Relaxed structures from a DFT study of N at the Σ19 (331)[1-10] symmetric tilt grain boundary in fcc Cu

They can include metastable forms and reference structures, such as a clean host or a free molecule. Learned potentials proposed many of the starting structures, and made any amorphous part.

A bicrystal and its third vector (Cu224N), relaxed in r2SCAN:
225
Lattice="10.1135 0 0 5.0567 11.0209 0.0008 0 0.0016 23.4197" pbc="T T T"
Cu 6.32 10.593 0.043
Cu 8.845 10.597 0.046
Cu 11.38 10.597 0.046
Cu 13.905 10.593 0.043
Cu 3.792 7.37 0.926
Cu 6.32 7.37 0.926
Cu 8.848 7.372 0.927
Cu 11.377 7.372 0.927
Cu 2.526 1.462 1.102
Cu 5.056 1.464 1.101
Cu 7.585 1.462 1.102
Cu 10.113 1.459 1.099
Cu 3.791 3.488 1.73
Cu 6.321 3.488 1.729
Cu 8.85 3.489 1.725
Cu 11.375 3.489 1.725
Cu 5.056 9.272 1.766
Cu 7.584 9.274 1.766
Cu 10.113 9.276 1.766
Cu 12.642 9.274 1.766
Cu 5.056 5.634 2.307
Cu 7.584 5.635 2.31
Cu 10.113 5.638 2.311
Cu 12.642 5.635 2.31
Cu 1.263 0.131 2.713
Cu 3.79 0.134 2.717
Cu 6.322 0.134 2.717
Cu 8.849 0.131 2.713
Cu 3.791 7.698 3.339
Cu 6.32 7.698 3.339
Cu 8.849 7.702 3.341
Cu 11.376 7.702 3.341
Cu 2.526 2.159 3.477
Cu 5.056 2.158 3.483
Cu 7.586 2.159 3.477
Cu 10.113 2.156 3.475
Cu 3.792 4.247 4.11
Cu 6.32 4.247 4.11
Cu 8.848 4.247 4.105
Cu 11.377 4.247 4.105
Cu 5.056 9.691 4.28
Cu 7.584 9.692 4.281
Cu 10.113 9.697 4.284
Cu 12.641 9.692 4.281
Cu 5.056 6.255 4.918
Cu 7.586 6.256 4.917
Cu 10.113 6.256 4.917
Cu 12.64 6.256 4.917
Cu 1.264 0.688 5.134
Cu 3.788 0.691 5.143
Cu 6.323 0.691 5.143
Cu 8.848 0.688 5.134
Cu 2.527 2.754 5.844
Cu 7.584 2.754 5.844
Cu 10.113 2.754 5.838
Cu 3.79 8.256 5.848
Cu 6.322 8.256 5.848
Cu 5.056 2.75 5.853
Cu 8.851 8.259 5.852
Cu 11.375 8.259 5.852
Cu 3.79 4.809 6.556
Cu 6.322 4.809 6.555
Cu 8.848 4.811 6.556
Cu 11.377 4.811 6.556
Cu 5.056 10.258 6.771
Cu 7.586 10.259 6.782
Cu 10.113 10.264 6.788
Cu 12.639 10.259 6.782
Cu 5.056 6.826 7.415
Cu 7.588 6.824 7.422
Cu 10.113 6.824 7.422
Cu 12.637 6.824 7.421
Cu 1.268 1.256 7.567
Cu 3.792 1.258 7.584
Cu 6.319 1.258 7.584
Cu 8.843 1.256 7.567
Cu 2.527 3.344 8.22
Cu 7.584 3.344 8.219
Cu 10.112 3.344 8.204
Cu 5.056 3.352 8.219
Cu 6.324 8.808 8.358
Cu 8.851 8.812 8.366
Cu 11.374 8.812 8.366
Cu 13.901 8.808 8.358
Cu 3.794 5.378 8.982
Cu 6.317 5.378 8.982
Cu 8.853 5.366 8.995
Cu 11.372 5.366 8.995
Cu 5.056 10.841 9.303
Cu 7.59 10.878 9.377
Cu 10.112 10.882 9.386
Cu 12.635 10.878 9.376
Cu 1.287 1.999 9.928
Cu 8.824 1.999 9.928
Cu 10.112 7.247 9.95
Cu 5.056 7.257 9.947
Cu 7.582 7.251 9.947
Cu 12.642 7.251 9.947
Cu 3.799 2.007 9.963
Cu 6.312 2.007 9.963
Cu 5.056 4.04 10.604
Cu 10.113 4.022 10.6
Cu 2.551 4.051 10.6
Cu 7.561 4.051 10.6
Cu 6.319 9.175 10.776
Cu 8.85 9.156 10.784
Cu 11.375 9.156 10.784
Cu 13.906 9.175 10.776
N 10.111 2.078 11.542
Cu 3.794 5.93 11.667
Cu 6.317 5.93 11.667
Cu 8.85 5.919 11.661
Cu 11.375 5.919 11.661
Cu 1.285 0.436 11.778
Cu 3.799 0.422 11.763
Cu 6.313 0.422 11.763
Cu 8.827 0.436 11.778
Cu 3.8 3.642 12.641
Cu 6.312 3.641 12.641
Cu 8.825 3.637 12.649
Cu 11.402 3.638 12.65
Cu 10.113 9.541 12.815
Cu 5.056 9.55 12.814
Cu 7.577 9.56 12.808
Cu 12.648 9.559 12.808
Cu 3.791 7.524 13.448
Cu 6.321 7.524 13.448
Cu 8.844 7.524 13.439
Cu 11.382 7.524 13.439
Cu 2.561 1.739 13.541
Cu 5.056 1.737 13.496
Cu 7.551 1.739 13.541
Cu 10.113 1.744 13.553
Cu 2.522 5.367 14.017
Cu 5.056 5.384 14.034
Cu 7.59 5.367 14.016
Cu 10.113 5.379 14.023
Cu 6.324 10.869 14.446
Cu 8.852 10.864 14.44
Cu 11.373 10.864 14.44
Cu 13.902 10.869 14.446
Cu 3.796 3.322 15.067
Cu 6.316 3.322 15.067
Cu 8.845 3.321 15.076
Cu 11.381 3.321 15.076
Cu 5.056 8.846 15.2
Cu 7.587 8.847 15.196
Cu 10.113 8.844 15.196
Cu 12.639 8.847 15.196
Cu 3.787 6.759 15.828
Cu 6.326 6.759 15.828
Cu 8.85 6.761 15.827
Cu 11.376 6.761 15.827
Cu 2.528 1.312 16.017
Cu 5.056 1.315 16.003
Cu 7.584 1.312 16.017
Cu 10.113 1.314 16.004
Cu 2.528 4.757 16.647
Cu 5.056 4.758 16.643
Cu 7.584 4.757 16.647
Cu 10.113 4.759 16.65
Cu 6.321 10.313 16.867
Cu 8.849 10.317 16.865
Cu 11.376 10.317 16.865
Cu 13.905 10.313 16.867
Cu 1.263 2.752 17.579
Cu 3.79 2.752 17.574
Cu 6.322 2.752 17.574
Cu 8.849 2.752 17.579
Cu 5.056 8.253 17.566
Cu 7.585 8.258 17.569
Cu 10.113 8.259 17.567
Cu 12.64 8.258 17.569
Cu 3.793 6.203 18.279
Cu 6.319 6.203 18.279
Cu 8.848 6.204 18.279
Cu 11.378 6.204 18.279
Cu 2.526 0.746 18.506
Cu 5.056 0.749 18.504
Cu 7.586 0.746 18.507
Cu 10.113 0.746 18.503
Cu 2.528 4.188 19.145
Cu 5.056 4.187 19.14
Cu 7.584 4.188 19.145
Cu 10.113 4.188 19.146
Cu 6.319 9.754 19.306
Cu 8.848 9.757 19.306
Cu 11.377 9.757 19.306
Cu 13.906 9.754 19.306
Cu 5.056 7.67 19.94
Cu 7.584 7.67 19.94
Cu 10.113 7.67 19.939
Cu 12.642 7.67 19.94
Cu 1.263 2.192 20.084
Cu 3.791 2.193 20.081
Cu 6.321 2.193 20.081
Cu 8.849 2.192 20.084
Cu 3.792 5.646 20.707
Cu 6.32 5.646 20.707
Cu 8.848 5.648 20.708
Cu 11.377 5.648 20.708
Cu 2.526 0.127 21.103
Cu 5.056 0.128 21.107
Cu 7.586 0.126 21.103
Cu 10.113 0.127 21.105
Cu 2.527 3.764 21.656
Cu 5.056 3.763 21.652
Cu 7.585 3.764 21.656
Cu 10.113 3.765 21.659
Cu 6.319 9.004 21.686
Cu 8.847 9.004 21.688
Cu 11.378 9.004 21.688
Cu 13.907 9.004 21.686
Cu 5.056 6.98 22.319
Cu 7.583 6.982 22.319
Cu 10.113 6.983 22.319
Cu 12.642 6.982 22.319
Cu 1.263 1.861 22.497
Cu 3.791 1.862 22.495
Cu 6.321 1.862 22.495
Cu 8.848 1.861 22.497
Cu 3.792 5.09 23.369
Cu 6.32 5.09 23.369
Cu 8.848 5.094 23.37
Cu 11.377 5.094 23.37
